First-principles data

Q: What does r²SCAN give for Ti$_{8}$C$_{3}$N$_{4}$ [C2/m]?
A: The width of the hyperbolic range of photon energy is 0.00 eV, the chroma C* is 11, the lightness L* is 75, the redness a* is 5, the yellowness b* is 10 and the least plasma energy over polarisations is 3.49 eV.

Task: estimate the r²SCAN result for Nd2PdGe3 (neodymium palladium germanide) [#25].
Answer: volume 22.1 Å³/atom

Q: What does r²SCAN give for As$_{4}$O$_{5}$Cl$_{2}$ [P2$_{1}$/c]?
A: The electronic permittivity by r2SCAN is 3.61.

Q: What does r2SCAN+rVV10 give for SrBa$_{2}$Sb$_{2}$ [P2$_{1}$/c]?
A: The bulk modulus is 27 GPa.